Computed values

With r2SCAN+rVV10, we obtain for wurtzite Al0.75Sc0.25N with 4.17% Zn on the cation sublattice and 4.17% O on the anion sublattice (zero pressure, single Al34Sc12Zn2N46O2 SQS realization, uniform (no nucleation or domain walls) switching through the layered hexagonal structure) (remark: not checked against measurements) a switching barrier of 132.5 meV per formula unit and an energy of the reversed state relative to the start, with the dopants left in place of 10.1 meV per formula unit.
With HSE06 on r2SCAN+rVV10 geometries, we obtain for polar orthorhombic (Pca21) HfO2 with Ce on 6.25% of the cation sites ((111) film at -3% biaxial strain, one quasi-random Hf30Ce2O64 cell, uniform polarization reversal with the polar and spacer layers swapping roles) (remark: not checked against measurements) a switching barrier of 13.4 meV per formula unit.